First-principles data

H-Si(100) surface (2×1, 1 H on each dimer atom), etch step (*Si)2(*SiH)SnF + HF(g) → (*Si)2SnF2 + *SiH2 (HF breaking the Sn-Si dimer bond; Sn in place of the reacting Si atom), 1.18 nm² cell; rev-vdW-DF2//r²SCAN+rVV10 (remark: not checked against measurements); energy change on adsorption of the intact reactant (negative if bound) -0.59 eV; ΔE (separated reactants → product) -0.49 eV